Computed values

At the r2SCAN meta-GGA level, tetragonal NiAs2O4 in P42/mbc shows a highest magnetic moment on any atom of 1.64 μB, a magnetization of 0.00 T and an energy of the lowest non-ferromagnetic order relative to the ferromagnetic state of -12 meV per magnetic atom.